At the HSE level, F on O's site next to Nb on Zr's site in monoclinic ZrO2 (P21/c) (charge 0, spin 1, on the O site with 3 Zr at a mean 2.09 Å, about C1 symmetry, nucleus: Nb with 6 O at 2.09 to 2.28 Å and 1 F at 2.22 Å, part of the defect and with the most spin) (remark: transition-metal guests' couplings missed their lab check; much of the isotropic part may be the PAW potential's error; the PAW potential put a test molecule's isotropic part far off; the orbital term is left out, and may be large) shows a ⁹³Nb Fermi contact hyperfine coupling a_iso of -274 MHz.
According to r2SCAN on HSE06 geometries, Nb on Hf's site next to interstitial F in monoclinic HfO2 (P21/c) (charge -2, spin 1, about C1 symmetry, nucleus: Nb with 7 O at 2.07 to 2.33 Å, part of the defect and with the most spin) (remark: transition-metal guests' couplings missed their lab check; much of the isotropic part may be the PAW potential's error; the PAW potential put a test molecule's isotropic part far off; the orbital term is left out, and may be large; in a test radical the isotropic part was over 25% off the all-electron value) has a ⁹³Nb Fermi contact hyperfine coupling a_iso of -228 MHz.